crystal & experimental value & method & remark & net magnetic moment [μB/atom] \\
\hline
rock-salt HoN & saturation moment per atom 4.6 μB (0 K) & r2SCAN meta-GGA & 4f moments left out & 0.00 \\